Simulation summary

monoclinic SrCuIn (space group C2/m) was studied in r2SCAN meta-GGA, where its bulk modulus B0 equals 37 GPa. monoclinic Cs3LaNd2Se6 (space group C2/m) was studied in r2SCAN+rVV10, where its formation energy from the elements equals -2.05 eV per atom. Within r2SCAN+rVV10, orthorhombic CsLa2AgS4 (space group Cmcm) is found to have an EFG tensor eigenvalue Vzz for La of 3.75 ×10²¹ V/m², a ηQ(La) of 0.07, a magnitude of CQ(La) of 18.7 MHz and a highest La NQR frequency of 4.00 MHz. Li2Cr3WO8 (space group Cc) was studied in HSE06 hybrid DFT, where its theoretical energy gap equals 1.43 eV. orthorhombic Mg5Au2 (space group Ibam) was studied in r2SCAN meta-GGA, where its Im ε_inter at ħω = 3 eV equals 5.5 and its Im ε_inter at ħω = 5 eV equals 2.5. cubic ordered InSb0.75As0.25 (space group P-43m) was studied in r2SCAN+rVV10, where its total solar absorptance of an opaque surface equals 61 %, its visible light transmittance of a 10 nm film equals 34 % and its average interband ε₂ between 800 and 2500 nm equals 3.4. Within r2SCAN+rVV10, monoclinic C10H8N6 (space group P2_1/c) is found to have an average QTAIM atomic volume of C of 9.2 Å³, an average QTAIM atomic volume of H of 5.5 Å³ and an average QTAIM atomic volume of N of 15.5 Å³. Within r2SCAN meta-GGA, tetragonal Ca2PtZn4Ga3 (space group P-4m2) is found to have a color coordinate L* of 83, an a* (CIELAB colour) of -4, a CIELAB b* of 7 and a CIELAB chroma C* of 8. Within r2SCAN meta-GGA, Ca2Rh2AsP (space group Pmc21) is found to have a nearest-neighbour bond length d(Rh–P) of 2.19 Å, a nearest-neighbour bond length d(Rh–As) of 2.50 Å, a nearest-neighbour bond length d(Ca–P) of 3.01 Å and a nearest-neighbour bond length d(Ca–Rh) of 3.02 Å. Within r2SCAN meta-GGA, monoclinic Ti3Ga7 (space group C2/m) is found to have a volume of 15.4 Å^3/atom. YPdPt2Ga2 (space group P-3m1) was studied in r2SCAN meta-GGA, where its Im ε_inter at ħω = 0.5 eV equals 68, its Im ε_inter at ħω = 0.75 eV equals 55, its Im ε_inter at ħω = 1 eV equals 37, its Im ε_inter at ħω = 1.25 eV equals 19, its Im ε_inter at ħω = 1.5 eV equals 13 and its Im ε_inter at ħω = 2 eV equals 12. monoclinic KAgZrSeS2 (space group P2_1/m) was studied in r2SCAN meta-GGA, where its formation energy from the elements equals -1.36 eV per atom. orthorhombic Y3O2(SeO3)2Cl (space group Pnma) was studied in r2SCAN shifted to the HSE06 gap, where its refractive index na at 589 nm equals 1.90, its refractive index along the b axis at 589 nm equals 1.87 and its index of refraction for c-polarized light (589 nm) equals 1.87. monoclinic V4Fe (space group C2/m) was studied in r2SCAN meta-GGA, where its nearest-neighbour spacing d(V–V) equals 2.48 Å and its nearest-neighbour bond length d(V–Fe) equals 2.52 Å. Within r2SCAN meta-GGA, hexagonal Mg2Zn (space group P6_222) is found to have a nearest-neighbour spacing d(Zn–Zn) of 2.69 Å and a nearest-neighbour bond length d(Mg–Zn) of 2.80 Å. orthorhombic Sr2PtGa3 (space group Fmmm) was studied in r2SCAN meta-GGA, where its resistivity–mean free path product along the worst axis equals 54.4 ×10⁻¹⁶ Ω m². Nb4CP2 (space group P-62m) was studied in r2SCAN meta-GGA, where its reflectivity (450 nm) equals 51 %, its reflectivity (550 nm) equals 54 %, its reflectivity (633 nm) equals 55 % and its reflectivity (650 nm) equals 55 %. Within r2SCAN meta-GGA, HfTiAu (space group P4/nmm) is found to have an average QTAIM atomic volume of Hf of 18.4 Å³, an average QTAIM atomic volume of Ti of 14.9 Å³ and an average QTAIM atomic volume of Au of 22.8 Å³. cubic Tm3Au3Sb4 (space group I-43d) was studied in r2SCAN meta-GGA, where its m*_DOS (electrons) equals 0.48 m0, its electron effective density of states (Nc) at 300 K equals 8.4e+18 cm^-3, its energy separation between the two lowest conduction bands equals 0.00 eV, its effective hole mass equals 0.86 m0, its hole DOS mass mdh equals 4.1 m0 and its valence band effective density of states Nv at 300 K equals 2.1e+20 cm^-3. Within GW (G0W0@r2SCAN), chalcopyrite CuAlS2 is found to have a quasiparticle renormalization factor Z at the VBM of 0.72 and a quasi-particle pole strength at the conduction band bottom of 0.80. Within r2SCAN + SOC, triclinic C13H15NO3 (space group P-1) is found to have a r²SCAN energy gap with spin-orbit interaction of 3.43 eV. Within r2SCAN+rVV10, monoclinic Fr2PbS3 (space group C2/m) is found to have a nearest-neighbour bond length d(Pb–S) of 2.43 Å and a nearest-neighbour bond length d(Fr–S) of 3.42 Å. orthorhombic Hf4Ni3Rh (space group Pmm2) was studied in r2SCAN meta-GGA, where its real part ε1 of the complex permittivity for 633 nm light equals -2.3 and its imaginary dielectric function ε2(633 nm) equals 20. Within r2SCAN meta-GGA, rhombohedral Sr4Th3UN8 (space group R-3m) is found to have a saturation magnetization of 0.052 T and a P(EF) of 45 %. hexagonal Hf4C2AsTe (space group P-6m2) was studied in r2SCAN meta-GGA, where its Im ε_inter at ħω = 3 eV equals 9.2 and its Im ε_inter at ħω = 5 eV equals 10. tetragonal NbNi3Pt4 (space group I4/mmm) was studied in r2SCAN meta-GGA, where its resistivity–mean free path product along the worst axis equals 23.1 ×10⁻¹⁶ Ω m². Ti2CoGa3 (space group P63/mmc) was studied in r2SCAN meta-GGA, where its volume equals 14.4 Å^3/atom. monoclinic K3Pb2TaS6 (space group C2/m) was studied in r2SCAN+rVV10 shifted to the HSE06 gap, where its theoretical onset–gap separation (E_onset − E_gap) equals 0.02 eV, its lowest photon energy with direct absorption coefficient α_dir ≥ 10 μm⁻¹ equals 1.93 eV and its ideal solar cell efficiency for a 0.5 μm thick absorber with direct absorption only equals 26.1 %. tetragonal Sc2Co6B (space group I4/mmm) was studied in r2SCAN meta-GGA, where its magnetic moment per atom equals 0.00 Bohr magnetons per atom. Within r2SCAN meta-GGA, tetragonal MoPd6Ag (space group P4/mmm) is found to have an unscreened free-electron (Drude) plasma energy of 3.25 eV, an unscreened plasma energy (minimum over polarisation directions) of 1.85 eV, a lowest plasmon excitation energy of 8.09 eV, a −ε1/ε2 at 633 nm of 0.33, a total solar absorptance of an opaque surface of 32 % and a visible light transmittance of a 10 nm film of 12 %. orthorhombic NiCoVS4 (space group Imma) was studied in r2SCAN meta-GGA, where its average QTAIM atomic volume of Ni equals 12.3 Å³, its average QTAIM atomic volume of Co equals 9.4 Å³, its average QTAIM atomic volume of V equals 9.0 Å³ and its average QTAIM atomic volume of S equals 19.4 Å³. Within r2SCAN meta-GGA, Hf2TiAl (space group P4/mmm) is found to have a magnetic moment per atom of 0.00 Bohr magnetons per atom.